DFT results

compound & symmetry & system & functional & remark & result \\
\hline
rhombohedral MoTeO$_{6}$ & No. 148 & Co$_\text{Mo}$ & r2SCAN with HSE06 band edges & further charges may be stable & (+2/-1) defect level above the top of the valence band 1.33 eV; (+2/-1) defect level below the bottom of the conduction band 1.54 eV; (-1/-2) defect level above the top of the valence band 1.52 eV; (-1/-2) defect level below the bottom of the conduction band 1.36 eV; (-2/-3) defect level above the top of the valence band 2.38 eV; (-2/-3) defect level below the bottom of the conduction band 0.50 eV \\
chalcopyrite BeSiN$_{2}$ & - & H$_\text{i}$ & r2SCAN with HSE06 band edges & - & (+1/-1) defect level above the top of the valence band 3.75 eV; (+1/-1) defect level below the bottom of the conduction band 1.12 eV \\
Ba2LaTaO6 & C2/m & Y on Ba's site & r2SCAN with HSE06 band edges & further charges may be stable & (+1/0) defect level above the top of the valence band 4.65 eV; (+1/0) defect level below the bottom of the conduction band 0.45 eV \\
trirutile-type Li$_{2}$GeF$_{6}$ & - & F$_\text{i}$ & r2SCAN with HSE06 band edges & - & (+1/0) defect level above the top of the valence band 1.35 eV; (+1/0) defect level below the bottom of the conduction band 7.47 eV; (0/-1) defect level above the top of the valence band 3.37 eV; (0/-1) defect level below the bottom of the conduction band 5.44 eV \\
cubic La$_{3}$Cu$_{3}$Bi$_{4}$ & No. 220 & Cu$_\text{La}$ & r2SCAN+rVV10 with HSE06 band edges & further charges may be stable & (0/-1) defect level above the top of the valence band 0.01 eV; (0/-1) defect level below the bottom of the conduction band 0.52 eV; (-1/-2) defect level above the top of the valence band 0.06 eV; (-1/-2) defect level below the bottom of the conduction band 0.48 eV \\
CdZnSe2 & Pmn21 & Se on Zn's site & DD-RSH-CAM & - & (+2/+1) defect level above the top of the valence band 0.14 eV; (+2/+1) defect level below the bottom of the conduction band 2.27 eV; (+1/0) defect level above the top of the valence band 0.56 eV; (+1/0) defect level below the bottom of the conduction band 1.85 eV; (0/-2) defect level above the top of the valence band 1.95 eV; (0/-2) defect level below the bottom of the conduction band 0.46 eV \\
monoclinic Ag$_{2}$Al$_{2}$TeS$_{3}$ & No. 5 & F$_\text{S}$, site 4c at 0.25 0.29 0.7 & HSE06 & - & (+1/-1) defect level above the top of the valence band 2.04 eV; (+1/-1) defect level below the bottom of the conduction band 0.55 eV \\
β-Ga2O3 & C2/m & Ti on Ga's site next to a vacancy of O & PBE0 & - & (+3/+1) defect level above the top of the valence band 2.96 eV; (+1/0) defect level above the top of the valence band 3.70 eV \\
trigonal CaZn$_{2}$Sb$_{2}$ & No. 164 & Li$_\text{Zn}$ & HSE06 & - & (0/-1) defect level above the top of the valence band 0.00 eV; (0/-1) defect level below the bottom of the conduction band 0.50 eV \\
Ag2Zn3F8 & C2/m & interstitial H & HSE06 & - & (+1/-1) defect level above the top of the valence band 3.18 eV; (+1/-1) defect level below the bottom of the conduction band 0.41 eV \\
w-AlN & - & As$_\text{N}$ & HSE06 & - & (+3/+2) defect level above the top of the valence band 0.47 eV; (+3/+2) defect level below the bottom of the conduction band 5.13 eV; (+2/+1) defect level above the top of the valence band 0.55 eV; (+2/+1) defect level below the bottom of the conduction band 5.05 eV; (+1/0) defect level above the top of the valence band 1.26 eV; (+1/0) defect level below the bottom of the conduction band 4.34 eV \\
β-PbO & - & La$_\text{Pb}$ & r2SCAN+rVV10 with HSE06 band edges & - & (+1/0) defect level above the top of the valence band 2.95 eV; (+1/0) defect level below the bottom of the conduction band 0.00 eV \\
rhombohedral Y$_{3}$ScO$_{6}$ & No. 148 & Zr$_\text{Sc}$, site 3b at 0 0 0.5 & r2SCAN with HSE06 band edges & - & (+1/0) defect level above the top of the valence band 5.24 eV; (+1/0) defect level below the bottom of the conduction band 0.97 eV; (0/-1) defect level above the top of the valence band 5.48 eV; (0/-1) defect level below the bottom of the conduction band 0.74 eV; (-1/-2) defect level above the top of the valence band 5.94 eV; (-1/-2) defect level below the bottom of the conduction band 0.28 eV \\
orthorhombic BaZn$_{2}$Si$_{2}$O$_{7}$ & No. 63 & Ba$_\text{Zn}$ & r2SCAN with HSE06 band edges & - & (+1/0) defect level above the top of the valence band 0.70 eV; (+1/0) defect level below the bottom of the conduction band 4.57 eV \\
monoclinic Bi$_{2}$Ti$_{4}$O$_{11}$ & No. 15 & N$_\text{O}$, site 8f at 0.18 0.26 0.72 & r2SCAN with HSE06 band edges & - & (+3/+2) defect level above the top of the valence band 1.37 eV; (+3/+2) defect level below the bottom of the conduction band 2.23 eV \\
rhombohedral KDyS$_{2}$ & No. 166 & V$_\text{S}$ & HSE06 & further charges may be stable; 4f levels left out & (+2/+1) defect level above the top of the valence band 1.99 eV; (+2/+1) defect level below the bottom of the conduction band 1.23 eV; (+1/0) defect level above the top of the valence band 2.86 eV; (+1/0) defect level below the bottom of the conduction band 0.36 eV \\